Simulation summary

## PtNi₃O₆ (space group R3, No. 146)
r2SCAN+rVV10 results
formation energy: -1.0 eV per atom

## Y₂O₂IBr (space group C2/m, No. 12)
rVV10 results
formation energy: -3.1 eV per atom

## Y2CdCu (space group P4/mmm)
HSE06 results
formation energy: -0.3 eV per atom

## Ti₂S (space group P-3m1, No. 164)
r2SCAN-L results
formation energy: -1.0 eV per atom

## ZrAuIn₂ (space group P4/mmm, No. 123)
r²SCAN results
formation energy: -0.5 eV per atom

## Mo2C (space group P-3m1)
LAK results
formation energy: -0.1 eV per atom
measured: Mo2C (cph metal sublattice): formation enthalpy = -46 kJ/mol (298 K)

## ordered In₀.₂Ga₀.₈N (space group I-4m2, No. 119)
r²SCAN results
formation energy: -0.5 eV per atom

## SrInAgSe3 (space group Cmcm)
r²SCAN results
formation energy: -1.0 eV per atom

## ordered Sn₀.₁₂₅Ge₀.₇₅Si₀.₁₂₅ (space group R3m, No. 160)
PET-OMAD-S (machine-learned potential) results
formation energy: 0.0 eV per atom

## ZrFe₄Pd (space group F-43m, No. 216)
rev-vdW-DF2 results
formation energy: -0.2 eV per atom

## SrCuAg (space group P-6m2)
rSCAN results
remark: doubtful: it includes the strain energy of another functional's geometry
formation energy: -0.1 eV per atom

## Ti₂VAu (space group P4₂/mmc, No. 131)
r2SCAN+SOC results
formation energy: -0.3 eV per atom